Cu2Au5Al [Pbam]
functional: r2SCAN
energy of formation: -0.2 eV/atom

strontium platinum rhodium oxide SrPtRhO6 [P312, #149]
functional: r2SCAN
energy of formation: -1.2 eV/atom

La2NiAu3Sn4 intermetallic [P-4m2, #115]
functional: r2SCAN
energy of formation: -0.6 eV/atom

Lu2Ni17 intermetallic [P63/mmc, #194]
functional: r2SCAN
energy of formation: -0.2 eV/atom